Relaxed structures from a DFT study of these cases:
- an S vacancy with added F near the interface of h-BN on monolayer MoS2
- an S vacancy near the interface of h-BN on monolayer MoS2

They can include metastable forms and reference structures, such as a clean host or a free molecule. Learned potentials proposed many of the starting structures, and made any amorphous part.

A periodic cell (B126Mo26N126S51, charge -1, net moment 1 μB), relaxed in HSE06+D3(BJ):
329
Lattice="11.4384 0 0 0 19.8119 0 0 0 16.3476" pbc="T T T"
S 8.985 0.21 1.514
S 5.9 0.976 1.512
S 2.832 1.747 1.54
S 11.216 2.505 1.49
S 8.104 3.26 1.486
S 5.004 4.042 1.486
S 1.947 4.802 1.529
S 10.283 5.559 1.52
S 7.244 6.308 1.52
S 4.139 7.086 1.538
S 1.048 7.841 1.553
S 9.417 8.598 1.563
S 6.347 9.356 1.561
S 3.254 10.127 1.564
S 0.172 10.889 1.57
S 8.538 11.648 1.572
S 5.462 12.409 1.573
S 2.377 13.178 1.573
S 10.736 13.94 1.573
S 7.661 14.698 1.571
S 4.582 15.462 1.57
S 1.502 16.226 1.57
S 9.862 16.984 1.563
S 6.782 17.747 1.559
S 3.705 18.512 1.557
S 0.63 19.271 1.555
Mo 9.457 2.034 2.983
Mo 6.336 2.806 2.983
Mo 0.176 4.284 3.048
Mo 8.53 4.989 3.025
Mo 5.473 5.798 3.048
Mo 4.152 0.491 3.072
Mo 1.068 1.252 3.069
Mo 3.272 3.533 3.059
Mo 2.381 6.568 3.071
Mo 10.728 7.317 3.083
Mo 7.664 8.072 3.086
Mo 4.581 8.85 3.086
Mo 1.493 9.611 3.095
Mo 9.855 10.373 3.101
Mo 6.78 11.132 3.102
Mo 3.697 11.901 3.102
Mo 0.616 12.667 3.105
Mo 8.977 13.428 3.105
Mo 5.902 14.19 3.104
Mo 2.821 14.957 3.103
Mo 11.178 15.722 3.103
Mo 8.101 16.482 3.097
Mo 5.025 17.247 3.094
Mo 1.948 18.011 3.094
Mo 10.302 18.777 3.078
Mo 7.228 19.548 3.068
S 8.979 0.314 4.573
S 5.946 1.064 4.572
S 2.829 1.764 4.601
S 11.14 2.54 4.586
S 5.076 4.033 4.582
S 1.94 4.788 4.59
S 10.258 5.486 4.588
S 7.233 6.229 4.589
S 4.152 7.055 4.597
S 1.053 7.817 4.616
S 9.415 8.579 4.624
S 6.343 9.335 4.624
S 3.257 10.111 4.625
S 0.175 10.88 4.632
S 8.537 11.643 4.635
S 5.462 12.406 4.633
S 2.379 13.177 4.635
S 10.736 13.943 4.636
S 7.661 14.706 4.634
S 4.584 15.472 4.631
S 1.503 16.237 4.631
S 9.858 17.008 4.626
S 6.787 17.776 4.615
S 3.714 18.534 4.62
S 0.622 19.293 4.612
N 0.071 -0.001 7.948
B 7.698 -0.001 7.949
B 5.247 0.47 7.902
B 2.795 0.943 7.888
N 6.609 0.941 7.934
B 0.343 1.414 7.935
N 4.157 1.413 7.885
N 1.704 1.886 7.905
B 9.331 1.885 7.944
B 6.88 2.356 7.907
B 4.429 2.828 7.875
N 8.242 2.828 7.906
B 1.977 3.3 7.882
N 5.791 3.299 7.89
N 3.339 3.772 7.863
B 10.964 3.772 7.914
N 0.888 4.244 7.892
B 8.514 4.243 7.896
B 6.063 4.715 7.877
N 9.875 4.715 7.908
B 3.612 5.187 7.865
N 7.425 5.186 7.886
B 1.161 5.659 7.88
N 4.974 5.66 7.872
N 2.523 6.132 7.878
B 10.148 6.13 7.883
N 0.072 6.603 7.886
B 7.696 6.602 7.877
B 5.246 7.075 7.893
N 9.059 7.074 7.875
B 2.795 7.547 7.915
N 6.607 7.547 7.891
B 0.345 8.018 7.905
N 4.157 8.019 7.931
N 1.707 8.49 7.942
B 9.331 8.489 7.883
B 6.879 8.962 7.912
N 10.694 8.961 7.906
N 8.241 9.434 7.899
B 10.966 10.376 7.929
B 8.514 10.848 7.91
N 9.876 11.319 7.915
N 7.423 11.791 7.932
B 10.149 12.734 7.913
N 0.072 13.205 7.94
B 7.696 13.206 7.915
N 9.058 13.678 7.896
N 6.606 14.149 7.924
B 0.344 14.621 7.922
N 1.705 15.092 7.933
B 9.331 15.094 7.896
B 6.88 15.565 7.906
N 10.693 15.565 7.903
B 4.428 16.036 7.911
N 8.242 16.037 7.902
B 1.977 16.508 7.905
N 5.79 16.508 7.905
N 3.339 16.979 7.895
B 10.965 16.981 7.914
N 0.888 17.452 7.909
B 8.515 17.453 7.925
B 6.064 17.924 7.908
N 9.876 17.925 7.941
B 3.612 18.395 7.885
N 7.426 18.395 7.938
B 1.16 18.868 7.911
N 4.975 18.866 7.899
N 2.522 19.339 7.892
N 9.059 0.47 7.973
N 10.692 2.357 7.951
B 4.429 9.433 7.97
B 1.979 9.904 7.979
N 5.79 9.905 7.963
N 3.34 10.376 8.011
N 0.889 10.847 7.977
B 6.062 11.32 7.965
B 3.612 11.791 8.01
B 1.161 12.262 7.976
N 4.973 12.263 7.997
N 2.522 12.734 8.004
B 5.245 13.677 7.958
B 2.794 14.148 7.963
N 4.156 14.62 7.952
B 10.148 19.34 7.956
B 0.072 0.001 11.241
N 7.697 0.001 11.237
N 5.246 0.472 11.237
B 9.059 0.472 11.235
N 2.795 0.944 11.238
B 6.608 0.944 11.232
N 0.344 1.416 11.234
B 4.157 1.416 11.235
B 1.706 1.888 11.235
N 9.332 1.888 11.227
N 6.88 2.359 11.226
B 10.693 2.359 11.23
N 4.429 2.831 11.231
B 8.242 2.831 11.226
N 1.978 3.303 11.233
B 5.791 3.303 11.228
B 3.34 3.774 11.233
N 10.966 3.775 11.229
B 0.889 4.246 11.233
N 8.514 4.246 11.225
N 6.063 4.718 11.229
B 9.876 4.718 11.229
N 3.612 5.189 11.235
B 7.425 5.189 11.23
N 1.161 5.661 11.237
B 4.974 5.661 11.236
B 2.523 6.133 11.24
N 10.149 6.133 11.236
B 0.072 6.605 11.241
N 7.698 6.605 11.237
N 5.247 7.076 11.242
B 9.059 7.076 11.241
N 2.795 7.548 11.247
B 6.608 7.548 11.244
N 0.344 8.02 11.249
B 4.157 8.02 11.249
N 9.332 8.492 11.25
B 7.425 18.398 11.247
N 1.161 18.869 11.248
B 4.974 18.869 11.246
B 2.523 19.341 11.245
N 10.149 19.341 11.241
B 1.706 8.491 11.252
N 6.881 8.963 11.253
B 10.693 8.963 11.254
N 4.43 9.435 11.257
B 8.242 9.435 11.255
N 1.978 9.907 11.259
B 5.791 9.906 11.258
B 3.34 10.378 11.261
N 10.965 10.378 11.261
B 0.889 10.85 11.263
N 8.515 10.85 11.262
N 6.064 11.322 11.264
B 9.876 11.322 11.264
N 3.612 11.794 11.265
B 7.425 11.793 11.264
N 1.161 12.265 11.267
B 4.974 12.265 11.266
B 2.523 12.737 11.267
N 10.149 12.737 11.267
B 0.072 13.209 11.267
N 7.698 13.209 11.266
N 5.247 13.681 11.267
B 9.059 13.681 11.266
N 2.795 14.152 11.267
B 6.608 14.152 11.265
N 0.344 14.624 11.266
B 4.157 14.624 11.265
B 1.706 15.096 11.265
N 9.332 15.095 11.264
N 6.88 15.567 11.262
B 10.693 15.568 11.263
N 4.429 16.039 11.262
B 8.242 16.039 11.26
N 1.978 16.511 11.26
B 5.791 16.511 11.259
B 3.34 16.983 11.258
N 10.966 16.982 11.257
B 0.889 17.454 11.255
N 8.514 17.454 11.253
N 6.063 17.926 11.251
B 9.876 17.926 11.25
N 3.612 18.398 11.25
N 0.07 0.004 14.542
B 7.698 0.003 14.519
N 9.059 0.475 14.483
N 6.609 0.946 14.516
B 0.342 1.419 14.536
B 9.33 1.889 14.481
B 6.881 2.36 14.514
N 10.692 2.361 14.496
N 8.241 2.832 14.48
B 10.964 3.775 14.538
B 8.513 4.246 14.529
N 9.875 4.718 14.542
B 4.428 9.438 14.542
B 1.978 9.908 14.543
N 3.339 10.381 14.515
B 3.611 11.795 14.526
N 4.972 12.267 14.541
N 2.522 12.738 14.537
B 10.147 19.345 14.532
B 5.248 0.475 14.572
B 2.794 0.947 14.594
N 4.157 1.418 14.585
N 1.704 1.89 14.569
B 4.43 2.833 14.583
B 1.977 3.305 14.585
N 5.791 3.303 14.551
N 3.339 3.776 14.6
N 0.887 4.247 14.573
B 6.063 4.718 14.572
B 3.612 5.191 14.602
N 7.424 5.19 14.561
B 1.16 5.662 14.595
N 4.974 5.663 14.594
N 2.522 6.135 14.599
B 10.147 6.133 14.59
N 0.071 6.606 14.597
B 7.696 6.605 14.596
B 5.245 7.078 14.587
N 9.058 7.077 14.607
B 2.795 7.55 14.577
N 6.607 7.55 14.594
B 0.344 8.021 14.596
N 4.157 8.023 14.562
N 1.706 8.494 14.564
B 9.331 8.493 14.621
B 6.879 8.966 14.594
N 10.693 8.965 14.607
N 8.241 9.437 14.616
N 5.79 9.91 14.556
B 10.966 10.38 14.598
N 0.889 10.851 14.556
B 8.513 10.852 14.619
B 6.062 11.324 14.567
N 9.876 11.323 14.619
N 7.423 11.796 14.604
B 1.161 12.266 14.563
B 10.148 12.738 14.625
N 0.072 13.209 14.601
B 7.696 13.21 14.624
B 5.244 13.682 14.58
N 9.058 13.682 14.643
B 2.794 14.153 14.575
N 6.606 14.154 14.613
B 0.344 14.625 14.616
N 4.155 14.625 14.584
N 1.705 15.097 14.603
B 9.331 15.098 14.639
B 6.879 15.57 14.625
N 10.693 15.57 14.631
B 4.428 16.041 14.616
N 8.242 16.042 14.628
B 1.977 16.513 14.622
N 5.79 16.513 14.618
N 3.339 16.984 14.626
B 10.964 16.986 14.61
N 0.888 17.457 14.612
B 8.514 17.458 14.589
B 6.064 17.929 14.599
N 9.876 17.929 14.572
B 3.612 18.401 14.622
N 7.425 18.4 14.561
B 1.159 18.873 14.594
N 4.974 18.872 14.598
N 2.522 19.344 14.607

A periodic cell (B126Mo26N126S51, charge -2, net moment 2 μB), relaxed in HSE06+D3(BJ):
329
Lattice="11.4384 0 0 0 19.8119 0 0 0 16.3476" pbc="T T T"
S 2.015 4.89 1.54
S 10.375 5.647 1.545
S 7.3 6.41 1.536
S 4.215 7.182 1.53
S 1.131 7.946 1.528
S 9.491 8.708 1.527
S 6.414 9.472 1.526
S 3.331 10.241 1.524
S 0.248 11.009 1.525
S 8.611 11.769 1.526
S 5.537 12.535 1.528
S 2.454 13.306 1.529
S 10.807 14.075 1.534
S 7.741 14.832 1.546
S 4.67 15.599 1.54
S 1.575 16.364 1.549
S 6.058 1.088 1.584
S 2.914 1.859 1.56
S 11.22 2.566 1.579
S 8.204 3.31 1.579
S 5.11 4.135 1.553
S 9.921 17.18 1.577
S 6.917 17.924 1.579
S 3.792 18.644 1.558
S 0.645 19.412 1.581
Mo 4.241 0.603 3.095
Mo 1.155 1.358 3.102
Mo 6.426 2.881 3.102
Mo 3.346 3.645 3.081
Mo 0.264 4.391 3.084
Mo 8.617 5.152 3.082
Mo 5.537 5.925 3.07
Mo 2.455 6.682 3.063
Mo 10.812 7.442 3.062
Mo 7.732 8.203 3.059
Mo 4.651 8.969 3.056
Mo 1.569 9.733 3.055
Mo 9.929 10.493 3.055
Mo 6.852 11.255 3.057
Mo 3.772 12.022 3.056
Mo 0.691 12.788 3.057
Mo 9.053 13.542 3.065
Mo 5.978 14.307 3.067
Mo 2.901 15.078 3.065
Mo 11.252 15.84 3.08
Mo 8.182 16.595 3.095
Mo 5.114 17.364 3.085
Mo 2.026 18.132 3.088
Mo 9.508 2.114 3.179
Mo 10.387 18.885 3.178
Mo 7.312 19.647 3.181
S 2.919 1.872 4.623
S 5.097 4.162 4.616
S 2.022 4.915 4.607
S 10.379 5.67 4.6
S 7.297 6.434 4.601
S 4.212 7.196 4.594
S 1.131 7.955 4.59
S 9.491 8.714 4.589
S 6.413 9.475 4.588
S 3.33 10.242 4.586
S 0.249 11.006 4.585
S 8.611 11.76 4.59
S 5.533 12.525 4.59
S 2.454 13.296 4.588
S 10.814 14.051 4.597
S 7.735 14.802 4.606
S 4.66 15.579 4.601
S 1.584 16.344 4.601
S 9.94 17.078 4.649
S 3.793 18.631 4.612
S 9.071 0.339 4.68
S 5.973 1.121 4.658
S 11.292 2.634 4.653
S 8.171 3.407 4.654
S 6.857 17.842 4.652
S 0.737 19.396 4.653
B 5.226 0.433 7.947
B 2.773 0.905 7.915
N 4.136 1.376 7.926
N 1.682 1.848 7.931
B 4.408 2.79 7.91
B 1.955 3.262 7.903
N 5.769 3.262 7.936
N 3.317 3.734 7.891
B 10.942 3.733 7.937
N 0.865 4.206 7.91
B 8.491 4.203 7.939
B 6.041 4.676 7.908
N 9.853 4.677 7.926
B 3.59 5.149 7.89
N 7.402 5.149 7.914
B 1.139 5.62 7.895
N 4.952 5.622 7.899
N 2.501 6.094 7.903
B 10.126 6.091 7.887
N 0.05 6.565 7.896
B 7.674 6.564 7.885
B 5.223 7.037 7.91
N 9.036 7.036 7.877
B 2.773 7.509 7.931
N 6.585 7.509 7.901
B 0.323 7.98 7.908
N 4.134 7.981 7.948
B 9.309 8.451 7.875
B 6.857 8.924 7.903
N 10.672 8.924 7.899
N 8.219 9.396 7.884
N 5.767 9.868 7.947
B 10.944 10.338 7.91
B 8.491 10.811 7.882
B 6.039 11.283 7.931
N 9.854 11.282 7.889
N 7.401 11.754 7.897
B 1.139 12.225 7.943
B 10.126 12.698 7.885
N 0.05 13.168 7.911
B 7.674 13.17 7.883
B 5.223 13.641 7.92
N 9.036 13.641 7.874
B 2.772 14.112 7.924
N 6.584 14.113 7.898
B 0.321 14.585 7.899
N 4.133 14.584 7.918
N 1.683 15.055 7.906
B 9.309 15.058 7.889
B 6.858 15.529 7.9
N 10.671 15.528 7.902
B 4.407 16 7.895
N 8.22 16.001 7.914
B 1.955 16.473 7.891
N 5.769 16.472 7.912
N 3.317 16.943 7.89
B 10.942 16.945 7.924
N 0.866 17.416 7.916
B 6.043 17.888 7.935
B 3.591 18.36 7.899
B 1.137 18.832 7.929
N 4.953 18.83 7.932
N 2.5 19.302 7.917
N 6.587 0.904 8.004
B 0.321 1.376 7.967
B 9.309 1.846 8.018
B 6.859 2.318 7.978
N 10.67 2.319 7.995
N 8.22 2.79 8.003
N 1.684 8.452 7.95
B 4.406 9.396 7.963
B 1.956 9.867 7.968
N 3.317 10.339 7.994
N 0.867 10.81 7.956
B 3.589 11.754 7.974
N 4.95 12.226 7.958
N 2.5 12.697 7.965
B 8.493 17.417 7.957
N 9.854 17.888 7.98
N 7.404 18.359 7.99
B 10.125 19.303 8.005
N 0.048 19.774 7.987
B 7.677 19.774 8.015
N 9.037 0.433 8.054
N 5.222 7.038 11.248
B 9.035 7.038 11.249
N 2.771 7.51 11.245
B 6.584 7.51 11.247
N 0.32 7.982 11.244
B 4.133 7.982 11.244
B 1.681 8.454 11.242
N 9.307 8.454 11.243
N 6.856 8.925 11.242
B 10.669 8.925 11.242
N 4.405 9.397 11.24
B 8.218 9.397 11.242
N 1.954 9.869 11.239
B 5.767 9.869 11.24
B 3.316 10.341 11.24
N 10.941 10.341 11.24
B 0.864 10.813 11.24
N 8.49 10.813 11.24
N 6.039 11.284 11.24
B 9.852 11.284 11.241
N 3.588 11.756 11.24
B 7.401 11.756 11.242
N 1.137 12.228 11.242
B 4.95 12.228 11.242
B 2.499 12.7 11.243
N 10.124 12.699 11.244
B 0.048 13.171 11.245
N 7.673 13.171 11.246
N 5.222 13.643 11.247
B 9.035 13.643 11.249
N 2.771 14.115 11.248
B 6.584 14.115 11.25
N 5.221 0.435 11.275
B 9.034 0.435 11.281
N 2.771 0.906 11.273
B 6.583 0.906 11.278
N 0.32 1.378 11.277
B 4.132 1.378 11.272
B 1.681 1.849 11.272
N 9.307 1.85 11.281
N 6.856 2.322 11.275
B 10.669 2.321 11.276
N 4.405 2.793 11.268
B 8.218 2.793 11.275
N 1.954 3.265 11.267
B 5.767 3.264 11.268
B 3.315 3.736 11.264
N 10.941 3.737 11.269
B 0.864 4.208 11.264
N 8.49 4.209 11.267
N 6.039 4.68 11.261
B 9.852 4.68 11.264
N 3.588 5.152 11.257
B 7.401 5.151 11.26
N 1.137 5.624 11.255
B 4.95 5.623 11.255
B 2.498 6.095 11.252
N 10.124 6.096 11.254
B 0.047 6.567 11.251
N 7.673 6.567 11.251
N 0.32 14.586 11.252
B 4.133 14.587 11.251
B 1.682 15.058 11.254
N 9.307 15.058 11.256
N 6.856 15.53 11.258
B 10.669 15.53 11.259
N 4.405 16.001 11.258
B 8.218 16.002 11.262
N 1.954 16.473 11.261
B 5.767 16.474 11.263
B 3.315 16.945 11.263
N 10.941 16.944 11.268
B 0.864 17.417 11.268
N 8.49 17.416 11.272
N 6.039 17.888 11.271
B 9.852 17.888 11.274
N 3.588 18.36 11.269
B 7.401 18.36 11.275
N 1.137 18.831 11.274
B 4.949 18.832 11.272
B 2.498 19.303 11.272
N 10.124 19.303 11.281
B 0.047 19.775 11.278
N 7.673 19.775 11.282
N 4.132 7.983 14.537
N 1.682 8.454 14.53
B 4.404 9.398 14.514
B 1.954 9.869 14.506
N 5.765 9.87 14.529
N 3.314 10.341 14.478
N 0.864 10.811 14.517
B 6.037 11.284 14.545
B 3.586 11.755 14.502
B 1.136 12.227 14.537
N 4.947 12.227 14.521
N 2.497 12.698 14.515
B 5.223 0.435 14.603
N 9.034 0.435 14.579
B 2.77 0.907 14.628
N 6.584 0.906 14.563
B 0.318 1.379 14.592
N 4.133 1.378 14.617
B 9.306 1.85 14.571
N 1.68 1.85 14.613
B 6.856 2.32 14.577
N 10.667 2.322 14.566
B 4.405 2.792 14.624
N 8.217 2.792 14.557
B 1.953 3.264 14.628
N 5.767 3.264 14.598
N 3.315 3.737 14.634
B 10.94 3.735 14.597
N 0.863 4.208 14.613
B 8.489 4.206 14.591
B 6.038 4.679 14.611
N 9.85 4.679 14.594
B 3.587 5.152 14.621
N 7.4 5.151 14.601
B 1.136 5.623 14.612
N 4.949 5.624 14.608
N 2.498 6.097 14.598
B 10.123 6.094 14.615
N 0.047 6.567 14.601
B 7.672 6.566 14.614
B 5.221 7.039 14.584
N 9.034 7.038 14.616
B 2.771 7.511 14.557
N 6.582 7.511 14.589
B 0.32 7.982 14.576
B 9.306 8.454 14.608
B 6.854 8.926 14.578
N 10.669 8.925 14.579
N 8.216 9.398 14.594
B 10.941 10.34 14.566
B 8.489 10.812 14.595
N 9.852 11.283 14.588
N 7.398 11.755 14.581
B 10.124 12.699 14.601
N 0.047 13.169 14.576
B 7.671 13.171 14.606
B 5.22 13.642 14.571
N 9.034 13.642 14.619
B 2.769 14.113 14.569
N 6.582 14.114 14.599
B 0.319 14.586 14.602
N 4.131 14.585 14.58
N 1.681 15.056 14.597
B 9.307 15.059 14.621
B 6.856 15.53 14.614
N 10.669 15.529 14.612
B 4.404 16.001 14.619
N 8.218 16.002 14.608
B 1.953 16.473 14.627
N 5.767 16.473 14.611
N 3.315 16.944 14.631
B 10.94 16.946 14.608
N 0.864 17.417 14.614
B 8.49 17.418 14.591
B 6.04 17.889 14.605
N 9.852 17.889 14.577
B 3.588 18.361 14.636
N 7.401 18.36 14.571
B 1.136 18.833 14.616
N 4.951 18.831 14.609
N 2.498 19.304 14.626
B 10.124 19.304 14.583
N 0.046 19.776 14.579
B 7.673 19.775 14.575

A periodic cell (B126Mo26N126S51, charge -2, net moment 2 μB), relaxed in HSE06+D3(BJ):
329
Lattice="11.4384 0 0 0 19.8119 0 0 0 16.3476" pbc="T T T"
S 8.569 0.629 1.499
S 5.515 1.381 1.534
S 2.449 2.143 1.503
S 10.766 2.916 1.504
S 7.692 3.671 1.542
S 1.095 16.584 1.508
S 9.451 17.349 1.506
S 6.387 18.139 1.544
S 3.331 18.904 1.503
S 0.227 19.659 1.476
S 4.616 4.423 1.551
S 1.534 5.178 1.557
S 9.891 5.943 1.557
S 6.806 6.705 1.564
S 3.725 7.464 1.568
S 0.646 8.223 1.569
S 9.006 8.983 1.571
S 5.923 9.751 1.572
S 2.843 10.514 1.572
S 11.205 11.268 1.568
S 8.127 12.032 1.568
S 5.048 12.804 1.57
S 1.969 13.559 1.561
S 10.328 14.308 1.552
S 7.253 15.086 1.557
S 4.178 15.852 1.556
Mo 0.665 1.622 2.977
Mo 1.543 18.393 2.978
Mo 9.907 19.155 2.976
Mo 6.836 0.111 3.062
Mo 3.75 0.867 3.055
Mo 9.022 2.389 3.055
Mo 5.941 3.153 3.076
Mo 2.858 3.9 3.073
Mo 11.211 4.661 3.075
Mo 8.131 5.434 3.088
Mo 5.048 6.191 3.095
Mo 1.967 6.951 3.096
Mo 10.327 7.711 3.099
Mo 7.245 8.478 3.102
Mo 4.163 9.242 3.103
Mo 1.084 10.001 3.102
Mo 9.446 10.763 3.101
Mo 6.366 11.53 3.102
Mo 3.285 12.296 3.101
Mo 0.208 13.05 3.093
Mo 8.571 13.814 3.091
Mo 5.495 14.586 3.092
Mo 2.408 15.348 3.077
Mo 10.776 16.103 3.062
Mo 7.707 16.872 3.072
Mo 4.62 17.64 3.068
S 8.653 0.595 4.574
S 5.509 1.367 4.597
S 2.376 2.074 4.577
S 10.8 2.817 4.578
S 7.705 3.643 4.604
S 4.609 4.398 4.617
S 1.531 5.155 4.612
S 9.895 5.918 4.622
S 6.809 6.691 4.628
S 3.724 7.454 4.63
S 0.646 8.216 4.631
S 9.008 8.98 4.633
S 5.925 9.75 4.634
S 2.842 10.517 4.633
S 11.206 11.277 4.631
S 8.13 12.043 4.63
S 5.048 12.814 4.629
S 1.963 13.583 4.624
S 10.334 14.34 4.612
S 7.264 15.107 4.618
S 4.168 15.872 4.609
S 1.076 16.688 4.58
S 9.509 17.432 4.578
S 6.385 18.152 4.599
S 3.238 18.92 4.575
B 5.371 0.352 7.878
N 9.184 0.351 7.939
B 2.919 0.823 7.914
N 6.733 0.823 7.887
B 0.468 1.295 7.931
N 4.28 1.295 7.893
N 1.829 1.766 7.936
B 9.456 1.765 7.923
B 7.005 2.237 7.879
N 10.817 2.237 7.942
B 4.553 2.709 7.877
N 8.367 2.709 7.903
B 2.102 3.18 7.905
N 5.915 3.182 7.872
N 3.463 3.654 7.892
B 11.089 3.651 7.908
N 1.012 4.124 7.905
B 8.639 4.124 7.892
B 6.188 4.597 7.887
N 10 4.596 7.899
B 3.737 5.068 7.895
N 7.549 5.069 7.899
B 1.285 5.539 7.887
N 5.099 5.542 7.912
N 2.648 6.012 7.905
B 10.272 6.011 7.89
N 0.196 6.484 7.888
B 7.821 6.484 7.925
N 9.182 6.957 7.919
B 2.921 7.427 7.931
B 0.469 7.899 7.898
N 1.831 8.37 7.927
B 9.454 8.371 7.931
N 10.817 8.842 7.913
B 2.103 9.785 7.938
B 11.089 10.257 7.911
N 1.014 10.728 7.915
N 9.999 11.2 7.924
B 1.286 12.144 7.903
N 2.648 12.614 7.925
B 10.272 12.616 7.899
N 0.196 13.087 7.887
B 7.821 13.087 7.931
B 5.37 13.558 7.93
N 9.182 13.559 7.906
B 2.919 14.031 7.901
N 6.731 14.029 7.92
B 0.469 14.504 7.888
N 4.281 14.501 7.904
N 1.831 14.975 7.896
B 9.456 14.975 7.893
B 7.005 15.446 7.884
N 10.818 15.447 7.903
B 4.553 15.919 7.878
N 8.367 15.918 7.896
B 2.102 16.391 7.902
N 5.916 16.389 7.874
N 3.464 16.862 7.895
B 11.091 16.863 7.92
N 1.014 17.334 7.935
B 8.641 17.334 7.902
B 6.189 17.806 7.871
N 10.002 17.805 7.938
B 3.736 18.278 7.894
N 7.551 18.276 7.897
B 1.286 18.749 7.926
N 5.098 18.749 7.882
N 2.647 19.221 7.931
B 10.274 19.22 7.93
N 0.196 19.692 7.926
B 7.823 19.691 7.901
B 5.371 6.955 7.954
N 6.732 7.428 7.975
N 4.282 7.899 7.979
B 7.004 8.842 7.996
B 4.554 9.313 8
N 8.365 9.315 7.98
N 5.915 9.785 8.028
N 3.465 10.256 7.986
B 8.637 10.729 7.961
B 6.187 11.2 8
B 3.737 11.671 7.964
N 7.548 11.672 7.982
N 5.098 12.143 7.984
N 5.37 0.351 11.233
B 9.183 0.351 11.228
N 2.92 0.823 11.229
B 6.732 0.822 11.233
N 0.468 1.295 11.226
B 4.281 1.294 11.233
B 1.83 1.766 11.23
N 9.456 1.766 11.23
N 7.005 2.238 11.237
B 10.818 2.237 11.231
N 4.554 2.71 11.239
B 8.367 2.709 11.237
N 2.103 3.182 11.237
B 5.915 3.181 11.242
B 3.464 3.653 11.242
N 11.09 3.653 11.239
B 1.013 4.124 11.242
N 8.639 4.125 11.244
N 6.188 4.596 11.249
B 10.001 4.596 11.245
N 3.737 5.068 11.25
N 0.469 14.502 11.249
B 1.83 14.975 11.247
N 9.456 14.974 11.247
N 7.005 15.446 11.247
B 10.818 15.446 11.243
N 4.554 15.918 11.244
B 8.366 15.918 11.243
N 2.103 16.389 11.238
B 5.915 16.39 11.242
B 3.464 16.861 11.238
N 11.09 16.861 11.234
B 1.013 17.333 11.232
N 8.638 17.332 11.235
N 6.188 17.804 11.236
B 10 17.805 11.23
N 3.737 18.276 11.232
B 7.549 18.276 11.233
N 1.286 18.748 11.225
B 5.098 18.748 11.233
B 2.647 19.219 11.228
N 10.273 19.219 11.225
B 0.196 19.691 11.226
N 7.821 19.691 11.23
B 7.55 5.068 11.25
N 1.286 5.54 11.251
B 5.098 5.54 11.253
B 2.647 6.011 11.254
N 10.273 6.012 11.254
B 0.196 6.483 11.255
N 7.822 6.483 11.257
N 5.371 6.955 11.26
B 9.184 6.955 11.258
N 2.92 7.427 11.261
B 6.733 7.426 11.261
N 0.469 7.898 11.262
B 4.281 7.898 11.262
B 1.83 8.37 11.263
N 9.456 8.37 11.263
N 7.005 8.842 11.265
B 10.818 8.842 11.263
N 4.554 9.314 11.265
B 8.367 9.313 11.264
N 2.102 9.785 11.265
B 5.916 9.785 11.265
B 3.464 10.257 11.265
N 11.09 10.257 11.264
B 1.013 10.729 11.264
N 8.639 10.729 11.264
N 6.188 11.201 11.264
B 10.001 11.201 11.263
N 3.737 11.672 11.263
B 7.55 11.673 11.263
N 1.286 12.144 11.261
B 5.099 12.144 11.262
B 2.647 12.616 11.259
N 10.273 12.616 11.259
B 0.196 13.088 11.257
N 7.822 13.088 11.258
N 5.371 13.559 11.257
B 9.184 13.56 11.255
N 2.92 14.031 11.253
B 6.732 14.031 11.254
B 4.282 14.503 11.252
N 9.185 0.35 14.504
B 2.918 0.823 14.538
B 0.468 1.293 14.492
N 1.829 1.766 14.513
B 9.457 1.764 14.532
N 10.817 2.237 14.509
B 7.004 8.842 14.538
B 4.554 9.313 14.536
N 5.915 9.785 14.51
B 6.187 11.2 14.534
N 7.548 11.672 14.55
N 5.098 12.143 14.546
B 11.091 16.863 14.543
N 1.013 17.334 14.519
N 10.002 17.805 14.512
B 1.285 18.749 14.496
N 2.646 19.22 14.514
B 10.274 19.22 14.49
N 0.196 19.691 14.451
B 5.371 0.351 14.59
N 6.733 0.822 14.581
N 4.28 1.294 14.574
B 7.006 2.236 14.597
B 4.553 2.708 14.602
N 8.367 2.708 14.574
B 2.102 3.179 14.571
N 5.916 3.181 14.614
B 11.089 3.65 14.572
N 3.464 3.652 14.595
N 1.012 4.123 14.584
B 8.639 4.123 14.599
B 6.188 4.596 14.612
N 10 4.595 14.595
B 3.737 5.067 14.608
N 7.55 5.069 14.603
B 1.285 5.537 14.62
N 5.099 5.541 14.596
N 2.648 6.011 14.608
B 10.272 6.01 14.621
N 0.196 6.483 14.629
B 7.821 6.483 14.59
B 5.371 6.955 14.568
N 9.183 6.956 14.601
B 2.921 7.426 14.595
N 6.732 7.428 14.551
B 0.469 7.898 14.63
N 4.282 7.899 14.551
N 1.831 8.37 14.605
B 9.454 8.37 14.599
N 10.817 8.842 14.619
N 8.365 9.314 14.555
B 2.103 9.785 14.597
N 3.465 10.256 14.551
B 11.089 10.257 14.623
N 1.014 10.728 14.618
B 8.637 10.729 14.573
N 9.999 11.2 14.608
B 3.737 11.671 14.567
B 1.286 12.144 14.623
N 2.648 12.614 14.599
B 10.272 12.616 14.623
N 0.196 13.087 14.632
B 7.821 13.087 14.588
B 5.37 13.559 14.587
N 9.182 13.559 14.608
B 2.919 14.031 14.609
N 6.731 14.03 14.592
B 0.468 14.504 14.614
N 4.281 14.502 14.603
N 1.83 14.975 14.602
B 9.456 14.976 14.604
B 7.005 15.447 14.613
N 10.818 15.447 14.587
B 4.553 15.919 14.615
N 8.367 15.918 14.593
B 2.102 16.392 14.577
N 5.915 16.39 14.616
N 3.464 16.862 14.586
B 8.641 17.334 14.569
B 6.189 17.806 14.606
B 3.735 18.278 14.573
N 7.551 18.276 14.573
N 5.098 18.748 14.587
B 7.824 19.691 14.56
